Calculated properties

crystal  system  method  remark  result
diamond cubic elemental silicon  tellurium-carbon pair (TeSi–CSi), charge 0, C3v symmetry, local vibrational mode: the only one, 2-fold degenerate  PBEsol at r2SCAN's lattice  -  harmonic vibrational frequency (64-site supercell, single k-point) 789 cm⁻¹
α-cristobalite SiO2(101) with 4.9 single silanols per nm²  band of the torsion of OH bonded to Si (one mode per cell) at the reacting site after the step Hf-O-H* + ZrCl4 → Hf-O-ZrCl3* + HCl (earlier: HfCl4 binds at O-H and loses Cl as HCl, then H2O replaces the grafted group's Cl with OH, releasing HCl (three times)), 1.6 nm² cell  r2SCAN+rVV10  such values missed their lab check in r2SCAN+rVV10; the product may have lower forms; less sure, as it couples to atoms that were held  band position (harmonic approximation) 511 cm⁻¹